First-principles data

r2SCAN+rVV10 predicts that a neutral O atom on C's site in H-covered 4H-SiC(11-20) (1.07 nm² cell) has a change in the cell's outward dipole (with O in the top atomic layer, without that site's H, from the slab with O in the fifth atomic layer) of 0.18 e Å.

binary-encounter-Bethe (BEB) theory on Hartree-Fock orbitals with an ωB97M-V threshold predicts that gaseous Rh(thd)(CO) (name: carbonyl(2,2,6,6-tetramethyl-3,5-heptanedionato)rhodium) (remark: not checked against measurements) has a 8 eV total electron ionisation (EI) cross-section of 0.0663 Å².

DFT (PBEsol) predicts that a 5-atom Zn cluster on Mo(110) (unreacted with the surface) (remark: the same calculation in r2SCAN+rVV10 missed its lab check) has an energy change on going from the flat-lying to the heaped or upright form of 0.94 eV.

r2SCAN ΔSCF gives amorphous InZnO_x (In/Zn = 2/1) (no defects, quench #6) (remark: such values missed their lab check; a learned potential made the glass) an avg. O 1s − In 3d BE separation shift (sample minus In2O3 crystal) of -0.11 eV and an avg. O 1s − Zn 2p BE separation shift (sample minus ZnO crystal) of -0.50 eV.

r2SCAN+rVV10 gives a surface N atom (bonded to 3 Si; 2.0 Å below the adsorbate-free surface's top heavy atom; one of 3 alike) beside intact adsorbed EtOH on beta-Si3N4 (10-10) (clean surface) (at a coverage of 0.76/nm²) (remark: a bond of the surface opens) a d_min(N–Si) of 1.75 angstrom and a longest N–Si bond length of 1.77 angstrom.

DFT (r2SCAN) gives an O atom (bonded to 3 Ga; 3.70 Å from the defect) at interstitial H (charge -1; as a hydroxyl; nearest metals Ga at 2.5 Å, Ga at 2.7 Å, In at 2.7 Å, In at 2.7 Å and Zn at 2.8 Å) in non-crystalline In–Ga–Zn oxide with [In]:[Ga]:[Zn] = 1:4:1 (remark: not checked against measurements; a learned potential made the glass; metals trap two of the electrons, and in HSE06 such forms are almost never as stable as charge +1; includes a lasting rearrangement of the glass; without the cell's charged background, about 0.2 eV higher per unit of positive charge; with the core hole its sign may differ) an initial-state O 1s core-level binding energy shift relative to the O average in the defect-free film of 0.15 eV and an initial-state ΔBE(O 1s) vs. the same atom without the defect of 0.09 eV.

HSE06 ΔSCF on r2SCAN geometries gives the Hf_{Y}-O_{i} associate in cubic Y2O3 (Ia-3, #206) (charge -1, on the Y site with 6 O at 2.25 to 2.33 Å, atom: O with 1 Hf at 2.06 Å, 3 Y at 2.26 to 2.29 Å and 4 O at 2.50 to 2.66 Å, part of the defect) (remark: such values missed their lab check) an O 1s binding energy shift with respect to the pristine bulk of -0.76 eV.

HSE06 on r2SCAN geometries gives a Ga atom (bonded to 4 O at 1.84 to 1.87 Å) in amorphous InGaO_x (In/Ga = 2/1) (no defects, quench #3) (remark: such values missed their lab check; a learned potential made the glass) a ⁷¹Ga quadrupole coupling C_Q (eQV_zz/h) of 18.5 MHz.

hybrid DFT (HSE06) predicts that B on Si's site next to Zr on Si's site in alpha-quartz SiO2 (P3221) (charge 0, spin 1/2, about C1 symmetry, nucleus: O with 1 B at 1.48 Å and 1 Zr at 2.06 Å, with the most spin) has an atomic p spin population ρp (PAW sphere) of 0.497 electrons.

harmonic transition-state theory on optB88-vdW//rev-vdW-DF2 gives the surface reaction Ir(CH2CHCH2)(CO)3_ads → Ir(CH2CHCH)(CO)3_ads + H_ads on Ir(211) with 7.7 × 10¹⁴ cm⁻² of preadsorbed NH (slab area 1.82 × 10⁻¹⁴ cm² per cell) (remark: the same calculation in rev-vdW-DF2 missed its lab check on clean surfaces' barriers; the barrier may be far too high, as the path may not begin at the reactant's lowest pose; the barrier may be far too high, as the top wasn't joined to the reactant; no saddle, as the path falls straight to the products; may be too fast, as any rise to the separated fragments isn't counted; further bonds break past the saddle) a decadic logarithm of the reactive sticking coefficient at 300 °C in the absence of blocking by the layer of 0.0.

hybrid DFT (HSE06) gives As_{i} in zircon-type HfSiO4 a minimum As–O interatomic distance in charge state +5 of 1.63 angstrom, a minimum As–O interatomic distance in charge state +3 of 1.72 angstrom, a minimum As–O interatomic distance in charge state +1 of 1.95 angstrom, a minimum As–O interatomic distance in charge state -1 of 2.01 angstrom, a minimum As–Si interatomic distance in charge state -3 of 2.20 angstrom and a minimum As–Si interatomic distance in charge state -5 of 2.17 angstrom.

r2SCAN with HSE06 band edges predicts that Pt_{i} in InAlP2 (P-4m2, #115) (remark: a lower state may be missing; a charge may not be stable) has a highest stable defect charge state of 2 e.

rev-vdW-DF2 gives Zr substituting for one Ti atom at a depth of 3.1 Å in Si/Ti-terminated TiSi(210) (axes b < c < a) a height h of Zr above the top atoms of the bare surface of -3.12 angstrom, an off-site displacement of Zr of 0.03 angstrom, a closest zirconium–silicon contact distance of 2.63 angstrom, a closest zirconium–titanium contact distance of 3.04 angstrom, an AIM atomic charge q_Zr of 1.14 e and a maximal displacement magnitude among host atoms of 0.10 angstrom.

r2SCAN with HSE06 band edges gives P_{La} in cubic La2O3 (Ia-3, #206) (site 8a, first shell 6 × O at 2.45 Å on average, in the dopant's best-case growth limit, with P at -0.62 eV and La at -3.02 eV versus their elemental reference phases) (remark: not checked against measurements) a ΔEf(q = +2) with the Fermi energy at the VBM of -3.25 eV, a ΔEf(q = +1) with the Fermi energy at the VBM of 0.65 eV, a ΔEf(q = 0) with the Fermi energy at the VBM of 3.31 eV and a defect formation energy at mid-gap of 1.67 eV.

DFT (r2SCAN) predicts that a vacancy of Sb next to interstitial H in zinc-blende GaSb (F-43m) (charge 0) (remark: such values missed their lab check, which had only other elements; one k-point can split like atoms by about 0.3 eV) has an initial-state ΔEB(Sb 3d) w.r.t. perfect crystal (avg. of 2 atoms at r = 4.4 Å from defect center, higher-valued of 2 site types at this r) of 0.14 eV, a ΔEB(Sb 3d) relative to the perfect crystal (initial state, mean of 2 atoms 4.8 Å from the defect centre) of -0.11 eV, a Ga 2p XPS binding energy shift from the pristine host (initial-state approximation, one atom 5.3 Å away from the defect center) of -0.19 eV and a Ga 2p XPS binding energy shift from the pristine host (initial-state approximation, one atom 5.7 Å away from the defect center) of -0.17 eV.

HSE06-D3(BJ)//r2SCAN+rVV10 gives the reaction Ga* + F* + H(Me2amd)(g) → Ga(Me2amd)* + HF(g) (Me2amd = N,N'-dimethylacetamidinate) at a top Ga atom (originally bonded to 3 N and 3 F) on GaN(0001) with F:Ga(top) = 3:4 (periodic surface cell, 1.40 nm² in area) (remark: not checked against measurements; the polar slab has an unscreened field) a reaction energy of the ligand uptake step of -2.28 eV.

r2SCAN+rVV10 gives the band of the bend of OH bonded to two Zr (mixed with the antisymmetric Zr-O stretch of OH bonded to two Zr; symmetric Zr-O stretch of OH bonded to two Zr; the 4th highest in wavenumber of 4 such; 5 modes per cell) on hydroxylated monoclinic ZrO2(001), with 7.5 bridging OH per nm² (1.1 nm² cell) (remark: not checked against measurements; less sure, as it couples to atoms that were held) an IR intensity per cell from the dynamic dipole normal to the surface of 9.8 km/mol.

HSE06 (relaxed in HSE06) gives interstitial H in amorphous In-Sn-Zn oxide (In:Sn:Zn = 1:1:1) (150-atom sample no. 6) (remark: a learned potential made the glass; the activation energy is too high, to judge by measurements on In-Ga-Zn oxides) a long-range migration barrier from the lowest-energy site, charge state +1 of 1.49 eV.

DFT (r2SCAN) predicts that Au_{Zr} in ZrB2 (P6/mmm, #191) (Δμi ≤ 0 and vacancy E_f ≥ 0 as the only bounds on the rich limits, no limits from other compounds) (remark: not checked against measurements; may not be converged with the cell's size) has a solution energy of Au under Zr-rich conditions, relative to bulk Au of 6.74 eV and a solution energy of Au under B-rich conditions, relative to bulk Au of 3.54 eV.

DFT (r2SCAN) gives Cl diffusion along the coincidence interface of Ru(0001) with Si-terminated 3C-SiC(111) (matched at 4:3 surface cells, rotated by 30°, SiC strained by 1.4% and 1.4%) (remark: this method missed its lab check; an idealized interface) an energy of Cl in the substitutional position above its ground-state configuration there of 0.00 eV, a ΔE(Cl_Ru–V_Ru) vs. the lowest-energy Cl configuration there of 0.34 eV and a relative energy of the Cl interstitial or interstitialcy, referenced to the most stable Cl state there of 2.19 eV.

hybrid DFT (HSE06) predicts that the Mg_{Hf}-H_{i} associate in HfO2 (Pca21, #29) (charge 0, spin 1/2, about C1 symmetry, nucleus: Mg with 7 O at 2.05 to 2.41 Å and 1 H at 2.16 Å, part of the defect, 2.1 Å from the atom with the most spin) (remark: this charge is never the stable one; the electron may be partly the host's own) has a CQ(²⁵Mg) of 7.19 MHz, an EFG asymmetry parameter η of 0.40, a Voronoi spin population of the atom of -0.005 electrons, a net s-electron spin within the atom's projector augmented-wave sphere of -0.001 electrons, an atomic p spin population ρp (PAW sphere) of -0.001 electrons and an atomic d spin population ρd (PAW sphere) of -0.001 electrons.

RPBE-D3//r2SCAN+rVV10 predicts that CF2 adsorbed on hydroxylated α-Al2O3(1-102), with 4.1 terminal OH and 4.1 bridging OH per nm² (coverage 0.82 per nm², intact) (remark: not checked against measurements; at best metastable, as a reacted form is lower in r2SCAN+rVV10) has a binding energy to the surface (negative if bound) of -1.36 eV.

TASK on r2SCAN+rVV10 geometries predicts that Sb-substituted 2H-WS2 (P63/mmc, 2.08% of S replaced, N_Sb = 7.7×10²⁰ cm⁻³) (layered bulk, periodic dopants (q = 0), undoped r2SCAN+rVV10 cell, w/o SOC) (remark: the same calculation in HSE06 missed its lab check) has a c-axis optical effective mass of the pure host with the Fermi level rigidly shifted to give the same hole density of 0.923 mₑ and an optical effective mass in the plane normal to c of the pure host with the Fermi level rigidly shifted to give the same hole density of 0.698 mₑ.

LDA on rescaled PBEsol geometries gives the (3 -1 1) free surface of Co (Fm-3m, #225) (unreconstructed (100) vicinal) (remark: not checked against measurements) a work function Φ of 4.87 eV.